Calculations on the reaction O-H* + APTES → O-Si(OEt)2(C3H8N)* + EtOH (APTES = (3-aminopropyl)triethoxysilane) on amorphous SiO2 with 4.1 OH per 100 Å² of surface (simulation cell cross-section 1.45 nm²) with HSE06-D3(BJ)//r2SCAN+rVV10 (remark: r2SCAN+rVV10 missed its lab check on barriers; a lower path may exist; one patch of a glass that a learned potential made; the slab has a lower form) yield an activation energy E_a referenced to the adsorbed state of 1.19 eV and a transition-state level, with the zero of energy at the separated reactants of -0.62 eV. Calculations on the etch step (*Si)3Si• + NF3(g) → (*Si)3SiF + NF2(g) (the dangling bond taking F from NF3) on H-covered Si(111) with one adatom bound to each topmost Si (supercell cross-section 1.15 nm²) with rev-vdW-DF2//r2SCAN+rVV10 (remark: r2SCAN+rVV10 missed its lab check on barriers; semilocal DFT tends to lower or remove radicals' barriers) yield a forward barrier from the adsorbed state of 0.04 eV, a transition-state energy minus the sum of the isolated reactant energies of -0.11 eV, a reverse activation energy relative to the adsorbed products of 3.04 eV and an overall reaction barrier, taken as the greatest climb from any state to a later one on the energy profile including desorption of 0.12 eV.